First-principles data

Within r2SCAN, the (Sc_{Zr}–Ti_{Zr}) defect complex in monoclinic ZrO2 [P2_1/c] (charge -1) (remark: such values missed their lab check, which had only other elements) is found to have an initial-state shift in Zr 3d core-electron binding energy (ΔCEBE) from its perfect-crystal value, for a single atom 3.1 Å from the defect center of -0.13 eV.